First-principles data

GGA-PBEsol predicts that Al4As3Sb (space group Cm) has a frequency of the lowest Γ-point optical mode (negative values denote imaginary frequencies) of 53.45 cm⁻¹.
PET-OMAD-S (machine-learned potential) gives Sn₂SbI (space group P-6m2, No. 187) a frequency of the lowest Γ-point optical mode (negative values denote imaginary frequencies) of 49.10 cm⁻¹.
GGA-PBEsol predicts that WRe (space group Cmmm, No. 65) ((100) biaxial strain, ε = +2%) (remark: doubtful: differences from other cells or methods may come from unequal k-meshes, smearings or other settings) has a frequency of the lowest Γ-point optical mode (negative values denote imaginary frequencies) of 80.58 cm⁻¹.
PET-OMat-S (machine-learned potential) predicts that GaAlNP (space group P3m1, No. 156) (+2.4% [11-20] uniaxial strain) has a frequency of the lowest Γ-point optical mode (negative values denote imaginary frequencies) of 108.2 cm⁻¹.
r2SCAN+rVV10 predicts that graphite (C) (space group P63/mmc) (+2% biaxial strain in the (0001) plane) (remark: doubtful) has a frequency of the lowest Γ-point optical mode (negative values denote imaginary frequencies) of -60.46 cm⁻¹.
SevenNet-l3i5 (machine-learned potential) predicts that ordered YSc₁.₅Al₀.₅N₃ (space group P3m1, No. 156) has a frequency of the lowest Γ-point optical mode (negative values denote imaginary frequencies) of 85.01 cm⁻¹.
GGA-PBEsol gives ordered Sn₀.₅Si₀.₅C (space group P-4m2, No. 115) ((110) biaxial strain, ε = +3%) a frequency of the lowest Γ-point optical mode (negative values denote imaginary frequencies) of 225.0 cm⁻¹.
DFT-LDA gives GeSSe (space group P3m1, No. 156) a frequency of the lowest Γ-point optical mode (negative values denote imaginary frequencies) of 29.29 cm⁻¹.